DFT results

Al2MgO4 spinel, scandium incorporated on the aluminum sublattice (Sc(Al))
functional: r²SCAN
remark: this charge state isn't settled
r_min(Sc–O), charge state q = +1: 1.99 Å
Sc dopant offset from the lattice site at q = +1: 0.09 Å